First-principles data

crystal & space group & system & method & remark & result \\
\hline
Ir2PdGa3 & P4/mmm & +4.5% shear strain between [100] and [001] & HSE & - & minimum optical phonon frequency ω$_{min}$ at the Γ point (imaginary modes negative) 36.59 cm⁻¹ \\
rhombohedral erbium orthoaluminate (ErAlO$_3$) & R-3c & - & SevenNet-0 (machine-learned potential) & - & minimum optical phonon frequency ω$_{min}$ at the Γ point (imaginary modes negative) -85.72 cm⁻¹ \\
rhombohedral InGaCdO$_4$ & R3m & - & r²SCAN & - & minimum optical phonon frequency ω$_{min}$ at the Γ point (imaginary modes negative) 65.69 cm⁻¹ \\
monoclinic Cs$_3$RbAu$_2$As$_2$ & Pm & - & r²SCAN & - & minimum optical phonon frequency ω$_{min}$ at the Γ point (imaginary modes negative) 32.36 cm⁻¹ \\
monoclinic Lu$_2$BiPO$_8$ & C2 & - & SevenNet-0 (machine-learned potential) & - & minimum optical phonon frequency ω$_{min}$ at the Γ point (imaginary modes negative) 82.64 cm⁻¹ \\
rhombohedral tin(IV) sulfide (SnS$_2$) & R-3m & +1.5% uniaxial strain along [1-100] & HSE06+D3(BJ) & - & minimum optical phonon frequency ω$_{min}$ at the Γ point (imaginary modes negative) 27.70 cm⁻¹ \\
monoclinic BeZn$_2$CdSeTe$_3$ & Pm & at 4 GPa & r²SCAN & - & minimum optical phonon frequency ω$_{min}$ at the Γ point (imaginary modes negative) 31.66 cm⁻¹; average high-frequency dielectric constant 7.263; orientationally averaged refractive index in the long-wavelength limit 2.695 \\
TaRh2 & Cmmm & - & GGA-PBEsol & - & minimum optical phonon frequency ω$_{min}$ at the Γ point (imaginary modes negative) 91.81 cm⁻¹ \\
Mo2Co3Ni & P-6m2 & - & HSE & doubtful & minimum optical phonon frequency ω$_{min}$ at the Γ point (imaginary modes negative) -594.3 cm⁻¹ \\
tetragonal SrGaInS$_4$ & P4/nbm & - & r²SCAN & - & minimum optical phonon frequency ω$_{min}$ at the Γ point (imaginary modes negative) 49.97 cm⁻¹; average high-frequency dielectric constant 5.015; orientationally averaged refractive index in the long-wavelength limit 2.239; refractive index difference n$_e$ − n$_o$ 0.270 \\
rhombohedral K$_3$ScCl$_6$ & R-3 & +1.6% uniaxial strain along [0001] & HSE12 & - & minimum optical phonon frequency ω$_{min}$ at the Γ point (imaginary modes negative) 53.91 cm⁻¹ \\
rhombohedral lanthanum gallium oxide & - & -3% uniaxial strain along [0001] & r²SCAN & - & minimum optical phonon frequency ω$_{min}$ at the Γ point (imaginary modes negative) 83.26 cm⁻¹; mean κ$_{lat}$ (T = 300 K) 6.005 W/mK; in-plane (⊥ c) lattice thermal conductivity at 300 K 5.639 W/mK; lattice thermal conductivity in the c direction at 300 K 6.736 W/mK; mean κ$_{lat}$ of the monoisotopic crystal at T = 300 K 6.016 W/mK \\
trigonal Sc$_2$O$_2$Se & P-3m1 & -2% uniaxial strain along [0001] & SevenNet-l3i5 (machine-learned potential) & - & minimum optical phonon frequency ω$_{min}$ at the Γ point (imaginary modes negative) 122.1 cm⁻¹ \\
tetragonal SrAl$_2$Te$_4$ & I422 & - & r²SCAN & - & minimum optical phonon frequency ω$_{min}$ at the Γ point (imaginary modes negative) 40.64 cm⁻¹; average high-frequency dielectric constant 6.414; orientationally averaged refractive index in the long-wavelength limit 2.533 \\
Ga3Al5As8 & R3m & - & r²SCAN & - & minimum optical phonon frequency ω$_{min}$ at the Γ point (imaginary modes negative) 34.82 cm⁻¹; mean κ$_{lat}$ (T = 300 K) 38.72 W/mK; in-plane (⊥ c) lattice thermal conductivity at 300 K 44.17 W/mK; lattice thermal conductivity in the c direction at 300 K 27.80 W/mK; mean κ$_{lat}$ of the monoisotopic crystal at T = 300 K 39.25 W/mK \\
hexagonal ReCoGe & P6$_3$/mmc & - & PET-OMat-S (machine-learned potential) & - & minimum optical phonon frequency ω$_{min}$ at the Γ point (imaginary modes negative) -33.67 cm⁻¹ \\
trigonal CaMgPd$_2$Al$_2$ & P-3m1 & - & PET-OMAD-S (machine-learned potential) & - & minimum optical phonon frequency ω$_{min}$ at the Γ point (imaginary modes negative) 66.79 cm⁻¹ \\
orthorhombic MoAlSi & Fdd2 & - & HSE & - & minimum optical phonon frequency ω$_{min}$ at the Γ point (imaginary modes negative) 156.9 cm⁻¹ \\
monoclinic ZnN$_6$ & P2$_1$/c & +1.5% biaxial strain in the (100) plane & r2SCAN+D3(BJ) & - & minimum optical phonon frequency ω$_{min}$ at the Γ point (imaginary modes negative) 30.95 cm⁻¹ \\
TiRh4 & I4/mmm & - & r²SCAN & doubtful & minimum optical phonon frequency ω$_{min}$ at the Γ point (imaginary modes negative) 47.37 cm⁻¹ \\
As3GaN4 & P3m1 & - & MACE-MPA-0 (machine-learned potential) & - & minimum optical phonon frequency ω$_{min}$ at the Γ point (imaginary modes negative) -213.8 cm⁻¹ \\
tetragonal VCrNi$_8$ & P4/m & -2.4% biaxial strain in the (001) plane & r²SCAN & - & minimum optical phonon frequency ω$_{min}$ at the Γ point (imaginary modes negative) 174.9 cm⁻¹ \\
D022 niobium trialuminide & - & -1.5% uniaxial strain along [100], other dimensions held & HSE & - & minimum optical phonon frequency ω$_{min}$ at the Γ point (imaginary modes negative) 180.7 cm⁻¹ \\
GeSb4Se7 & P-3m1 & +1.5% shear strain between [1-100] and [0001] & optPBE-vdW & - & minimum optical phonon frequency ω$_{min}$ at the Γ point (imaginary modes negative) 13.86 cm⁻¹ \\
Cu2LaO2ScTe2 & P4mm & constrained to the LuScCu2O2Te2 lattice & GGA-PBEsol & - & minimum optical phonon frequency ω$_{min}$ at the Γ point (imaginary modes negative) 65.46 cm⁻¹ \\
Pt4ZnGa3Ge4 & P-43m & - & GGA-PBEsol & - & minimum optical phonon frequency ω$_{min}$ at the Γ point (imaginary modes negative) 72.54 cm⁻¹ \\
orthorhombic Al$_5$P$_2$As$_2$Sb & Imm2 & at 4 GPa & GGA-PBEsol & - & minimum optical phonon frequency ω$_{min}$ at the Γ point (imaginary modes negative) 50.94 cm⁻¹; mean κ$_{lat}$ (T = 300 K) 19.70 W/mK; mean κ$_{lat}$ of the monoisotopic crystal at T = 300 K 19.81 W/mK \\
rhombohedral Hf$_2$In$_2$N & R-3m & at 8 GPa & GGA-PBEsol & - & minimum optical phonon frequency ω$_{min}$ at the Γ point (imaginary modes negative) 55.73 cm⁻¹ \\
monoclinic MoO$_2$I$_2$ & C2/c & - & r2SCAN+rVV10 & - & minimum optical phonon frequency ω$_{min}$ at the Γ point (imaginary modes negative) 40.16 cm⁻¹ \\
Be2SSe & P-4m2 & - & PET-OMat-S+D3(BJ) (machine-learned potential) & - & minimum optical phonon frequency ω$_{min}$ at the Γ point (imaginary modes negative) 182.6 cm⁻¹ \\
tetragonal Sr$_2$PtH$_4$ & I4/mmm & - & N12-SX & - & minimum optical phonon frequency ω$_{min}$ at the Γ point (imaginary modes negative) 85.00 cm⁻¹ \\
rhombohedral MgCd$_2$ZnTe$_4$ & R3m & - & r²SCAN & - & minimum optical phonon frequency ω$_{min}$ at the Γ point (imaginary modes negative) 24.63 cm⁻¹ \\